First-principles data

compound, space group, system, theory, calculated largest energy gap near the Fermi level [eV], calculated energy gap between occupied and unoccupied states [eV], measured
orthorhombic MgSiN2, Pna21, "O substituting for N (site 1 of 2), 1 in 16", DFT (PBEsol), 3.543, 0.000, undoped MgSiN2 (Pna21): band gap = 5.6 eV (X-ray emission and absorption)